DFT results

Compound & Space group & System & Functional & Remark & Smallest-magnitude principal component of A(⁸⁹Y) [MHz] & Intermediate-magnitude principal component of A(⁸⁹Y) [MHz] & ⁸⁹Y hyperfine A-tensor eigenvalue of largest magnitude [MHz] \\
\hline
cubic Y2O3 & Ia-3 & Al on Y's site next to Ca on Y's site, charge 0, spin 1/2, on the Y site with 6 O at a mean 2.28 Å and the Y site with 6 O at a mean 2.28 Å, about C1 symmetry, nucleus: Y with 6 O at 2.22 to 2.40 Å, 2.22 Å from the atom with the most spin & HSE06 & a lower, rearranged state exists; the isotropic part lacks core polarization & 9.01 & 9.25 & 9.79 \\